Calculated properties

We ran HSE06, as a correction to r²SCAN+rVV10 on the (01-12) ilmenite-type ZnMnO3 surface (against: CdTe) and found that its ionization potential from the HSE06 hybrid functional is 7.47 eV and its depth of the HSE06 conduction band minimum below the vacuum level is 4.09 eV. When the (101) tetragonal BiOS surface (I4/mmm) is calculated with HSE06, as a correction to r²SCAN+rVV10 (remark: about 1.1 eV more on a face of like energy), the ionization potential from the HSE06 hybrid functional is 4.47 eV and the hybrid-functional (HSE06) electron affinity at the most stable facet is 3.36 eV. We ran HSE06, with the vacuum from r²SCAN+rVV10 on the (110) monoclinic KLaW2O8 surface (C2/m) and found that its ionization potential from the HSE06 hybrid functional is 7.22 eV and its hybrid-functional (HSE06) electron affinity at the most stable facet is 1.97 eV. When the (001) surface of AgOF (Immm) is calculated with HSE06, as a correction to r²SCAN+rVV10, the ionization potential from the HSE06 hybrid functional is 6.12 eV and the hybrid-functional (HSE06) electron affinity at the most stable facet is 4.46 eV. When the (110) tetragonal ZnGa2SnAs4 surface (I-42m) is calculated with HSE06, as a correction to r²SCAN+rVV10, the ionization potential from the HSE06 hybrid functional is 5.23 eV and the hybrid-functional (HSE06) electron affinity at the most stable facet is 4.19 eV. When the (001) tetragonal KLiTe surface (P4/nmm) is calculated with HSE06, as a correction to r²SCAN, the ionization potential from the HSE06 hybrid functional is 3.53 eV and the depth of the HSE06 conduction band minimum below the vacuum level is 0.12 eV. We ran HSE06, as a correction to r²SCAN+U+rVV10 on the (110) tetragonal Gd2NiO4 surface (I4/mmm) (remark: about 1.0 eV less on a face of like energy; the crystal distorts in a learned potential) and found that its ionization potential from the HSE06 hybrid functional is 5.57 eV and its hybrid-functional (HSE06) electron affinity at the most stable facet is 2.91 eV. We ran HSE06, as a correction to r²SCAN+rVV10 on the (132) tetragonal ordered Cd0.8Zn0.2Te surface (I-4) (against: Si) and found that its ionization potential from the HSE06 hybrid functional is 5.73 eV and its depth of the HSE06 conduction band minimum below the vacuum level is 4.04 eV. When the (110) B3 MgSe surface is calculated with HSE06, as a correction to r²SCAN+rVV10, the ionization potential from the HSE06 hybrid functional is 6.89 eV and the depth of the HSE06 conduction band minimum below the vacuum level is 3.22 eV. When the (01-1) triclinic BiZrO4 surface (P-1) is calculated with HSE06, as a correction to r²SCAN, the ionization potential from the HSE06 hybrid functional is 6.68 eV and the depth of the HSE06 conduction band minimum below the vacuum level is 4.43 eV. We ran HSE06, as a correction to r²SCAN on the (110) cubic Sm3TmO6 surface (Ia-3) (remark: from the mean of two faces 0.6 eV apart; 4f levels left out) and found that its ionization potential from the HSE06 hybrid functional is 5.68 eV and its depth of the HSE06 conduction band minimum below the vacuum level is 0.61 eV. When the (110) surface of Cd3BeTe4 (I-42m) (against: water) is calculated with HSE06, as a correction to r²SCAN+rVV10, the ionization potential from the HSE06 hybrid functional is 5.68 eV and the depth of the HSE06 conduction band minimum below the vacuum level is 3.47 eV. When the (102) defect chalcopyrite ZnIn2Se4 surface is calculated with HSE06, as a correction to r²SCAN+rVV10, the ionization potential from the HSE06 hybrid functional is 6.53 eV and the depth of the HSE06 conduction band minimum below the vacuum level is 4.59 eV. When the (211) cubic AcAlO3 surface (Pm-3m) is calculated with HSE06, as a correction to r²SCAN+rVV10, the ionization potential from the HSE06 hybrid functional is 7.09 eV and the hybrid-functional (HSE06) electron affinity at the most stable facet is 1.49 eV. We ran HSE06, as a correction to r²SCAN+rVV10 on the (010) surface of Sr2Ge (Pnma) (atoms: as cut) and found that its ionization potential from the HSE06 hybrid functional is 3.46 eV and its depth of the HSE06 conduction band minimum below the vacuum level is 2.72 eV. We ran HSE06, as a correction to r²SCAN+rVV10 on the (10-10) surface of RbLiPbF6 (P-31c) and found that its ionization potential from the HSE06 hybrid functional is 10.07 eV and its hybrid-functional (HSE06) electron affinity at the most stable facet is 4.36 eV.